Computed values

| Crystal | Case | Theory | Remark | Result |
|---|---|---|---|---|
| amorphous SiO2 surface with an OH density of 4.1 nm⁻² | reaction O-H* + Ru(acac)2(CO)2 → O-Ru(acac)(CO)2* + Hacac (Ru(acac)2(CO)2 = bis(acetylacetonato)dicarbonylruthenium) at a full inhibitor layer of (dimethylamino)trimethylsilane (bound by SiMe3(NMe2) + H* → SiC3H9* + C2H7N; 2.8 per nm²), less one molecule per cell,, 1.45 nm² periodic slab, gas held at 10 Pa | transition-state theory on HSE06-D3(BJ)//r²SCAN+rVV10 | not checked against measurements; crowded by its periodic images; from a constrained structure, not a true saddle; one patch of a glass that a learned potential made; the slab has a lower form; the top may be a constrained point on the way into the layer; with estimated vibrations | log10 of the net turnover frequency in s⁻¹ at 150 °C, neglecting competing reactions -7.8; log10 of the net turnover frequency in s⁻¹ at 250 °C, neglecting competing reactions -7.0; log10 of the net turnover frequency in s⁻¹ at 350 °C, neglecting competing reactions -6.5 |
| clean TiN(100) | reaction [CH3O]* + Ru(chd)(CO)3 → [CH3O]Ru(chd)(CO)2* + CO (Ru(chd)(CO)3 = tricarbonyl(1,3-cyclohexadiene)ruthenium) at a full inhibitor layer of trimethoxy(propyl)silane (bound by Si(nPr)(OMe)3 → SiC5H13O2* + CH3O*; 1.7 per nm²), less one molecule per cell,, 1.78 nm² periodic slab, gas held at 10 Pa | transition-state theory on r²SCAN+rVV10 | not checked against measurements; a spectator ligand has slipped on or left its metal; with estimated vibrations | log10 of the net turnover frequency in s⁻¹ at 150 °C, neglecting competing reactions -25.1; log10 of the net turnover frequency in s⁻¹ at 250 °C, neglecting competing reactions -20.9; log10 of the net turnover frequency in s⁻¹ at 350 °C, neglecting competing reactions -17.9 |
| amorphous HfO2 with 6.7 OH per nm² | reaction O-[C4H12NSi]* + Hf(NO3)4 → O-Hf(NO3)3* + [C4H12NSi]NO3 at a full inhibitor layer of bis(dimethylamino)dimethylsilane (bound by SiMe2(NMe2)2 + H* → SiC4H12N* + C2H7N; 1.7 per nm²), 1.19 nm² cell, gas at 10 Pa | transition-state theory on HSE06-D3(BJ)//r²SCAN+rVV10 | not checked against measurements; an unconfirmed saddle; one patch of a glass that a learned potential made; with estimated vibrations | log10 of the net turnover frequency in s⁻¹ at 150 °C, neglecting competing reactions -23.1; log10 of the net turnover frequency in s⁻¹ at 250 °C, neglecting competing reactions -19.4; log10 of the net turnover frequency in s⁻¹ at 350 °C, neglecting competing reactions -16.9 |
| clean copper (111) surface | reaction [C4H9S]* + Cu(hfac)2 → hfac* + [C4H9S]Cu(hfac)* (Cu(hfac)2 = bis(hexafluoroacetylacetonato)copper) at a full inhibitor layer of butanethiol (bound by BuSH → C4H9S* + ½ H2; 6.1 per nm²), 1.48 nm² periodic slab, gas held at 10 Pa | transition-state theory on rev-vdW-DF2//r²SCAN+rVV10 | not checked against measurements; a higher saddle may lie on the way; a product has no bond to the surface, and might desorb; a surface atom is drawn up, over an unknown barrier; an inhibitor lifts off the surface, over an unknown barrier; from a constrained structure, not a true saddle; includes a rearrangement of the surface; the product can fall back, so it assumes a further step that takes 1 s; the top may be a constrained point on the way into the layer; with estimated vibrations | log10 of the net turnover frequency in s⁻¹ at 150 °C, neglecting competing reactions -17.0; log10 of the net turnover frequency in s⁻¹ at 250 °C, neglecting competing reactions -16.1; log10 of the net turnover frequency in s⁻¹ at 350 °C, neglecting competing reactions -15.7 |
| clean tungsten (110) surface | reaction SiH(NMe2)3 → Si(NMe2)3* + H* (SiH(NMe2)3 = tris(dimethylamino)silane) at a full inhibitor layer of butanethiol (bound by BuSH → C4H9S* + ½ H2; 6.1 per nm²), less one molecule per cell,, 1.48 nm² periodic slab, gas held at 10 Pa | transition-state theory on optB88-vdW//r²SCAN+rVV10 | not checked against measurements; from a constrained structure, not a true saddle; the final products' energy is unknown; the inhibitors move aside, over an unknown barrier; the reference layer relaxed to a lower form; with estimated vibrations | log10 of the net turnover frequency in s⁻¹ at 150 °C, neglecting competing reactions -47.5; log10 of the net turnover frequency in s⁻¹ at 250 °C, neglecting competing reactions -39.2; log10 of the net turnover frequency in s⁻¹ at 350 °C, neglecting competing reactions -33.6 |
| clean ruthenium (0001) surface | reaction SiC2H5Cl2* → SiCH3Cl* + CH2* + Cl* at a full inhibitor layer of dichlorodimethylsilane (bound by SiMe2Cl2 → SiC2H5Cl2* + ½ H2; 2.5 per nm²), surface cell area 1.57 nm² | transition-state theory on r²SCAN+rVV10 | this method missed its lab check on layers' densities and losses; faster ways of decomposing weren't searched; for a layer that isn't crowded; no saddle was found; other bonds change too; some of the layer's molecules broke further as it was packed; the product can fall back, so it assumes a further step that takes 1 s; the products may lie far above their lowest places; with estimated vibrations | log10 of the net turnover frequency in s⁻¹ at 150 °C, neglecting competing reactions 12.9; log10 of the net turnover frequency in s⁻¹ at 250 °C, neglecting competing reactions 12.6; log10 of the net turnover frequency in s⁻¹ at 350 °C, neglecting competing reactions 10.8; log10 of the net turnover frequency in s⁻¹ at 450 °C, neglecting competing reactions 9.3 |